Computed values

NaLiCd2Al2F12 (P321)
functional: r²SCAN+U, scaled to measurement
Mn²⁺ emission energy (r2SCAN+U): 2.22 eV

sulvanite-type Cu3VTe4 (P-43m)
functional: r²SCAN+rVV10
mean atomic volume: 25.0 Å3/atom

(1 0 0) Bi2In3S7 surface (Cmc21)
functional: DFT-r2SCAN
r²SCAN adsorption energy E_ads of molecularly adsorbed H2O: -0.69 eV

CaCuGe3 (Pm-3n)
functional: DFT-r2SCAN
mean atomic volume: 19.1 Å3/atom

NaSmS2 (R-3m)
functional: r²SCAN+rVV10
remark: 4f moments left out
magnetic moment: 0.00 Bohr magnetons per atom

Sn2Ge2O7 (P-1)
functional: DFT-r2SCAN
calculated density: 5.48 g/cm³
energy relative to competing phases: 88 meV per atom
crystal binding energy relative to isolated atoms: 4.78 eV per atom

(0 1 1) Li2Mo2O7 surface (C2/c)
functional: r²SCAN+U+rVV10
surface energy γ: 0.38 J/m²

LaYCu6Ga4Rh4O24 (Fd-3)
functional: DFT-r2SCAN
formation energy: -1.52 eV per atom

Gd3Al4Si2O4N7 (P4bm)
functional: DFT-HSE06
theoretical VBM–CBM gap: 3.94 eV

(11-22) Mg2Cu3Ge surface (P63/mmc)
functional: DFT-r2SCAN
surface energy γ: 1.31 J/m²

(02-21) Co4Ge3Sb6Se3 surface (R-3)
functional: RPBE
DFT-RPBE adsorption energy E_ads of H: 0.04 eV

KTi3N4 (P63/mmc)
functional: DFT-r2SCAN
calculated density: 4.45 g/cm³
crystal binding energy relative to isolated atoms: 5.79 eV per atom
electronic DOS g(EF): 0.30 per eV per atom